- Zn2Cd3S3Te2 [Cm], Hg_Cd (site 3 of 3), 1 in every 9 substituted: SOGGA substitution energy 0.71 eV
- NiIrZr2Ge4 [Pm]: MACE-MPA-0 (machine-learned potential) volume 17.7 Å³/atom
- Cu4NiPtCo2 [P3m1], (11-20) slab, slab thickness = 6.4 Å: r2SCAN+rVV10 work function 4.69 eV
- Cd3Hg3S5Te [Cm], neutral S vacancy (site 1 of 3), 36-atom cell: HSE06 calculated widest gap near the Fermi level 1.570 eV, calculated gap between filled and empty levels 1.570 eV